DFT results

ωB97M-V//ωB97X-D3(BJ) predicts that gaseous TaCl4(NEtMe) (name: tetrachloro(ethylmethylamido)tantalum) (remark: not checked against measurements; the ion is at best metastable) has an adiabatic IE of 8.43 eV.

B2GP-PLYP-D3(BJ)//ωB97X-D3(BJ) gives gaseous TiMe4 (name: tetramethyltitanium) (remark: not checked against measurements) an IE_ad (rearranged cation structure) of 7.21 eV, a vertical electron affinity (VEA) of 0.05 eV, an adiabatic electron affinity E_ea of 0.60 eV and a vertical electron detachment energy of the anion of 0.92 eV.

B2GP-PLYP-D3(BJ)//ωB97X-D3(BJ) predicts that gaseous GeCl3(OEt) (name: trichloro(ethoxy)germane) (remark: not checked against measurements; the ion is at best metastable) has an adiabatic IE of 10.14 eV.

PBE0-D3(BJ)//ωB97X-D3(BJ) predicts that gaseous GaEt (name: ethylgallium) (remark: not checked against measurements) has an adiabatic IE of 7.26 eV.

ωB97M-V//ωB97X-D3(BJ) predicts that gaseous C5H5 (SMILES [C]1=CCC=C1) (remark: not checked against measurements) has an adiabatic IE of 7.99 eV.

CCSD(T)//ωB97X-D3(BJ) gives gaseous SiI4 (name: silicon tetraiodide) (remark: not checked against measurements) an IE_ad (rearranged cation structure) of 9.15 eV, a vertical electron affinity (VEA) of 0.81 eV, an adiabatic electron affinity E_ea of 1.74 eV and a vertical electron detachment energy of the anion of 2.56 eV.

ωB97M-V//ωB97X-D3(BJ) gives gaseous ZrMeCl (name: chloro(methyl)zirconium) (remark: not checked against measurements; a ground state's spin is unsure) an adiabatic IE of 6.62 eV, a vertical electron affinity (VEA) of 0.94 eV and an adiabatic electron affinity E_ea of 1.10 eV.

PBE0-D3(BJ)//ωB97X-D3(BJ) gives gaseous Co(SiCl3) (name: (trichlorosilyl)cobalt) (remark: not checked against measurements; a ground state's spin is unsure) an IE_ad (rearranged cation structure) of 7.88 eV, an adiabatic electron affinity E_ea of 1.62 eV and a vertical electron detachment energy of the anion of 1.85 eV.

B2GP-PLYP-D3(BJ)//ωB97X-D3(BJ) gives gaseous AlMe2(NEt2) (name: (diethylamido)dimethylaluminium) (remark: not checked against measurements) an adiabatic IE of 7.47 eV.

r²SCAN-D4//ωB97X-D3(BJ) predicts that gaseous GaH2(NMe2) (name: (dimethylamido)dihydridogallium) (remark: not checked against measurements) has an adiabatic IE of 7.74 eV.

ωB97M-V//ωB97X-D3(BJ) gives gaseous Ge(SiMe3)Cl2 (name: dichloro(trimethylsilyl)germanium) (remark: not checked against measurements) an adiabatic IE of 6.90 eV.

ωB97M-V//ωB97X-D3(BJ) predicts that gaseous MoO2Cl(OiPr) (name: chloro(isopropoxo)dioxomolybdenum) (remark: not checked against measurements; the ion is at best metastable) has an adiabatic IE of 10.23 eV.

B2GP-PLYP-D3(BJ)//ωB97X-D3(BJ) predicts that gaseous GaF2Cl (name: chlorodifluorogallium) (remark: not checked against measurements) has an adiabatic IE of 12.16 eV, a vertical electron affinity (VEA) of 0.55 eV, an adiabatic electron affinity E_ea of 1.83 eV and a vertical electron detachment energy of the anion of 3.19 eV.

r²SCAN-D4//ωB97X-D3(BJ) gives gaseous AlCl3(C2H4) (name: trichloro(ethylene)aluminium) (remark: not checked against measurements; DFT may falsely share the charge between the ion's pieces) an adiabatic ionization energy (cation is a weakly bound complex of fragments) of 9.85 eV.

PBE0-D3(BJ)//ωB97X-D3(BJ) gives gaseous PtF6 (name: platinum hexafluoride) (remark: not checked against measurements) an adiabatic IE of 13.49 eV, a vertical electron affinity (VEA) of 6.47 eV, an adiabatic electron affinity E_ea of 6.63 eV and a vertical electron detachment energy of the anion of 6.88 eV.

CCSD(T)//ωB97X-D3(BJ) gives gaseous Ru(Me-amd) (name: (N,N'-dimethylacetamidinato)ruthenium) (remark: not checked against measurements; a ground state's spin is unsure) an adiabatic IE of 5.73 eV, a vertical electron affinity (VEA) of 0.58 eV and an adiabatic electron affinity E_ea of 0.69 eV.